Computed values

ordered In0.25Al0.75N in Cm by GW (G0W0 from r2SCAN) => computed minimum direct band gap 3.94 eV, Z_VBM 0.79, CBM quasiparticle weight Z 0.82, computed Eg^SOC 3.94 eV, computed lowest direct bandgap including spin-orbit interaction 3.94 eV
PdMg4Sb in C2/c by r2SCAN meta-GGA => ρλ along the worst axis 34.4 ×10⁻¹⁶ Ω m²
Zn4Rh2La in P42/mnm by r2SCAN meta-GGA => zz component of the La electric-field-gradient tensor in its principal axis system -9.12 ×10²¹ V/m², (Vxx − Vyy)/Vzz at the La site 0.68, magnitude of CQ(La) 45.5 MHz, highest zero-field quadrupole resonance frequency of the La nuclei 9.26 MHz, zz component of the Rh electric-field-gradient tensor in its principal axis system -9.97 ×10²¹ V/m², (Vxx − Vyy)/Vzz at the Rh site 0.92
C3H3N3S3 in P-1 by r2SCAN+rVV10 => electron effective mass 2.10 m₀
C10H13BrN2O4 in P21 by r2SCAN+rVV10 => mean atoms-in-molecules (AIM) charge on C 0.26 e, mean atoms-in-molecules (AIM) charge on H 0.18 e, mean atoms-in-molecules (AIM) charge on O -0.85 e, mean atoms-in-molecules (AIM) charge on N -0.40 e, mean atoms-in-molecules (AIM) charge on Br -0.73 e
Rb2HgZr3O8 in R3m by HSE06 hybrid DFT => computed VBM–CBM gap 3.91 eV
LuNaO2 in R-3m by r2SCAN meta-GGA => energy above hull (E_hull) 0.0 meV per atom, cohesive energy 5.83 eV atom⁻¹, mass per unit volume 7.31 g/cm3
YPt5Al2 in I4/mmm by r2SCAN meta-GGA => modulus of elasticity in shear 74.1 GPa, E-modulus 197 GPa, Poisson's ratio 0.33, mass per unit volume 14.7 g/cm3, K 190 GPa, universal anisotropy factor AU 0.17